Computed values

1. trigonal Ag₆SnSr₂ in P3̄m1: DFT-r2SCAN imaginary part of the interband dielectric function at 3 eV 5.7, imaginary part of the interband dielectric function at 5 eV 3.6